Simulation summary

compound	case	method	remark	bulk-to-segregation-site energy difference for the solute, substitutional in bulk HfO₂ as reference (negative = exothermic segregation) [eV]
(101) twin boundary in monoclinic HfO₂ with Zr substituted on a Hf site	substituting for Hf 1.6 Å from the boundary plane, charge state 0, 1 solute per 0.82 nm²	r²SCAN	not checked against measurements	-0.04